Computed values

Compound & Space group & Functional & Quadrupole coupling of ¹²¹Sb [mm/s] \\
\hline
Cs$_{2}$NaSbF$_{6}$ & Fm$\bar{3}$m & r2SCAN & 0.00 \\
InSb2Se & C2/m & r2SCAN & 3.61 \\